Computed values

Q: What does DFT-r2SCAN give for the (010) surface of monoclinic ordered Mg0.25Zn0.75O (Cm)?
A: The non-dissociative H2 adsorption energy with the r2SCAN functional is -0.20 eV.

Task: estimate the DFT-r2SCAN result for the (100) surface of tetragonal barium gallium aluminum telluride (BaGaAlTe4) (P4/nbm).
Answer: non-dissociative H2 adsorption energy with the r2SCAN functional -0.09 eV

Q: What does DFT-r2SCAN give for the (01-11) surface of trigonal La2O2Se (P-3m1)?
A: The non-dissociative H2 adsorption energy with the r2SCAN functional is -0.08 eV.

Q: What does DFT-r2SCAN give for the (100) surface of tetragonal ZnNa2SiSe4 (I-4)?
A: The non-dissociative H2 adsorption energy with the r2SCAN functional is -0.09 eV.

Task: estimate the DFT-r2SCAN result for the (010) surface of monoclinic hafnium tin oxide (HfSnO4) (P2/c).
Answer: non-dissociative H2 adsorption energy with the r2SCAN functional -0.10 eV

Q: What does DFT-r2SCAN give for the (101) surface of tetragonal Ti4ON (I4_1md)?
A: The non-dissociative H2 adsorption energy with the r2SCAN functional is -0.32 eV.

Q: What does DFT-r2SCAN give for the (001) surface of tetragonal hafnium zirconium nitride (HfZr4N4) (I4/m)?
A: The non-dissociative H2 adsorption energy with the r2SCAN functional is -0.18 eV.

Task: estimate the DFT-r2SCAN result for the (010) surface of Mg2CdTeSe2 (Cmc21).
Answer: non-dissociative H2 adsorption energy with the r2SCAN functional -0.11 eV

Task: estimate the DFT-r2SCAN result for the (105) surface of tetragonal BaZnBi2 intermetallic (I4/mmm).
Answer: non-dissociative H2 adsorption energy with the r2SCAN functional -0.15 eV

Task: estimate the DFT-r2SCAN result for the (100) surface of cubic zirconium selenide (ZrSe2) (Fd-3m).
Answer: non-dissociative H2 adsorption energy with the r2SCAN functional -0.18 eV

Q: What does DFT-r2SCAN give for the (211) surface of tetragonal titanium niobium germanide (Ti2NbGe2) (P4/mbm)?
A: The non-dissociative H2 adsorption energy with the r2SCAN functional is -0.46 eV.

Task: estimate the DFT-r2SCAN result for the (100) surface of cubic nickel iron oxide (Ni2FeO4) (Fd-3m).
Answer: non-dissociative H2 adsorption energy with the r2SCAN functional -0.12 eV